First-principles data

## aluminium tetraoxycarbide (Cmc21, no. 36)
DFT-PBEsol results
remark: doubtful
orientationally averaged effective hole mass (harmonic average): 5.270 m_0

## GaAl6P4As3 (R3m)
DFT-r2SCAN results
orientationally averaged effective hole mass (harmonic average): 0.362 m_0

## mercury(II) selenide (P3221, no. 154), +2.4% strain along [1-100], no Poisson relaxation
DFT-r2SCAN results
remark: doubtful: two programs disagree under PBEsol
orientationally averaged effective hole mass (harmonic average): 1.069 m_0
measured: unstrained HgSe (zinc blende, F-43m): hole mass 0.78 m_e (single value)

## face-centered cubic krypton
rVV10 results
remark: doubtful
orientationally averaged effective hole mass (harmonic average): 1.615 m_0

## In4Ga2Se5S (P3m1, no. 156), at a pressure of 2 GPa
DFT (LDA) results
remark: doubtful: the gap is so narrow that the bands may be inverted
orientationally averaged effective hole mass (harmonic average): 0.096 m_0

## calcium thioaluminate (I422, no. 97), ε_[100] = -0.8%, uniaxial
TASK results
remark: doubtful
orientationally averaged effective hole mass (harmonic average): 1.131 m_0

## yttrium triiodide, two-dimensional crystal, using the NpI3 cell parameters
DFT-PBEsol results
orientationally averaged effective hole mass (harmonic average): 0.676 m_0

## Cd4SnSiO8 (P2/m)
LAK results
orientationally averaged effective hole mass (harmonic average): 5.875 m_0

## Cs2InH4F (P4/mmm, no. 123)
DFT-r2SCAN results
orientationally averaged effective hole mass (harmonic average): 0.817 m_0
50th-percentile optical transition energy: 8.187 eV

## KAuCdS2 (P2/c, no. 13), ε_[100] = -0.5%, uniaxial
vdW-DF results
orientationally averaged effective hole mass (harmonic average): 0.962 m_0

## Mg2HgZnSe3S (Cm, no. 8), at a pressure of 1.5 GPa
DFT-r2SCAN results
orientationally averaged effective hole mass (harmonic average): 0.388 m_0

## Al2NP (Cm, no. 8)
DFT-r2SCAN results
orientationally averaged effective hole mass (harmonic average): 0.436 m_0

## GeFBr (C2/m, no. 12)
r2SCAN+rVV10 results
orientationally averaged effective hole mass (harmonic average): 0.869 m_0

## C5H4N2O3Se2 (P-1, no. 2), using the C5H4N2O3S2 cell parameters
HSE06+D3 results
remark: doubtful
orientationally averaged effective hole mass (harmonic average): 2.621 m_0

## Li2O8IBr (I-4m2, no. 119)
TPSS results
remark: doubtful
orientationally averaged effective hole mass (harmonic average): 3.925 m_0

## Ag2CdSiS2Se2 (C2, no. 5), under biaxial strain of +1.6% in the (001) plane, other dimensions fixed
mBJ results
orientationally averaged effective hole mass (harmonic average): 1.359 m_0

## NaInGa4Se8 (P-42m)
DFT-r2SCAN results
orientationally averaged effective hole mass (harmonic average): 1.050 m_0

## CsAlS2 (C2/c, no. 15), using the CsAlSe2 cell parameters
DFT-r2SCAN results
remark: doubtful
orientationally averaged effective hole mass (harmonic average): 2.601 m_0

## C4H5BrN2O (P-1, no. 2), at a pressure of 3 GPa
r2SCAN+D4 results
orientationally averaged effective hole mass (harmonic average): 2.453 m_0

## MgZn5Se6 (R32)
DFT-r2SCAN results
orientationally averaged effective hole mass (harmonic average): 0.297 m_0
50th-percentile optical transition energy: 5.476 eV

## PbCd3S4 (Pm, no. 6), +2.25% (001) biaxial strain
DFT-r2SCAN results
orientationally averaged effective hole mass (harmonic average): 0.890 m_0
energy relative to the unstrained structure: 5.286 meV/atom
mean biaxial stress (tension positive): 1.477 GPa

## ordered Zr0.75Ti0.25O2 (I-42m, no. 121), +0.8% (001) biaxial strain
mBJ results
remark: doubtful
orientationally averaged effective hole mass (harmonic average): 1.957 m_0

## YVNi2Sn2 (R3m, no. 160)
DFT-PBEsol results
orientationally averaged effective hole mass (harmonic average): 1.168 m_0

## C10H10Br4N2Pt (C2/m, no. 12), [001], [010] shear strain component = +4.5%
rVV10 results
remark: doubtful
orientationally averaged effective hole mass (harmonic average): 2.825 m_0

## CuNCO (Cm, no. 8)
r2SCAN+rVV10 results
remark: doubtful
orientationally averaged effective hole mass (harmonic average): 3.539 m_0

## ordered Zr0.5Ti0.5O2 (P-421m, no. 113), ε_[001] = +2%, uniaxial
DFT (LDA) results
orientationally averaged effective hole mass (harmonic average): 2.075 m_0
energy relative to the unstrained structure: 5.213 meV/atom
σ (uniaxial, tension positive): 7.475 GPa

## KBiHf2O6 (Amm2, no. 38)
DFT-PBEsol results
orientationally averaged effective hole mass (harmonic average): 1.730 m_0

## cesium hexabromotantalate(V) (C2/m, no. 12)
DFT-PBEsol results
orientationally averaged effective hole mass (harmonic average): 1.153 m_0
G_Hill: 2.80 GPa
VRH Young's modulus: 7.46 GPa
Poisson's ratio from the Hill-averaged bulk and shear moduli: 0.332
polycrystalline longitudinal sound velocity: 1.586 km/s

## GdAlH6 (R-3m, no. 166)
DFT-PBEsol results
orientationally averaged effective hole mass (harmonic average): 0.319 m_0
largest atomic spin magnetic moment: 6.765 μ_B

## Ga4C3 (R-3m, no. 166)
SOGGA results
remark: doubtful: the gap is so narrow that the bands may be inverted
orientationally averaged effective hole mass (harmonic average): 0.369 m_0

## hexagonal germanium(IV) oxide, +1.5% strain along [1-100], no Poisson relaxation
DFT-HSE06 results
remark: doubtful
orientationally averaged effective hole mass (harmonic average): 3.693 m_0

## CsKGe2As2 (P3m1, no. 156)
DFT-r2SCAN results
orientationally averaged effective hole mass (harmonic average): 0.287 m_0
G_Hill: 21.69 GPa
VRH Young's modulus: 53.72 GPa
single-crystal elastic constant C11: 64.75 GPa
single-crystal elastic constant C12: 21.81 GPa